crystal  space group  system  theory  mean atomic volume [Å^3/atom]
SrAgBr6  P-1  -  PET-OMAD-S (machine-learned potential)  34.2
CuHg2InTe4  Cm  (010) biaxial strain, ε = +3.6%  MACE-MPA-0 (machine-learned potential)  35.5